Calculated properties

BaHgAsH (space group P4/nmm) (-1.5% biaxial strain in the (001) plane, other dimensions held) was studied in LDA, where its D(E) averaged from about 0.2 eV below to about 0.2 eV above EF equals 0.117 states/eV per atom, its E_strain equals 4.061 meV/atom and its mean in-plane stress (negative in compression) equals -2.009 GPa.
tetragonal ZrFeNiSi₂ (space group I4̄m2) was studied in HSE06, where its formation energy equals -0.56 eV/atom.
Within PET-MAD-S 1.6 (machine-learned potential), orthorhombic K₃RbCl₄F₄ (space group Amm2) is found to have a modulus of rigidity (Hill average) of 9.00 GPa, an aggregate Young's modulus Y (VRH) of 24.05 GPa, a frequency of the highest optical mode at Γ in the computed cell of 447.4 cm-1, a mixing energy relative to RbClF and KClF in the I4/mmm structure of 4.959 meV/atom, a VRH Poisson's ratio of 0.336 and a polycrystalline longitudinal sound velocity of 3.771 km s⁻¹.
Within r2SCAN, tetragonal VPd₂Au (space group P4/mmm) is found to have a lattice parameter a of 2.762 angstrom, a c-axis length of 7.896 angstrom, a mass per unit volume of 12.70 g/cm3 and an average nearest-neighbor distance of 2.674 angstrom.